Calculated properties

formula; symmetry; case; theory; calculated lowest direct bandgap [eV]
orthorhombic gadolinium scandate; -; -; DFT-LDA; 3.43
CsNbB2O6; Pmn21; on the r2SCAN structure; QSGW with the vertex; 7.00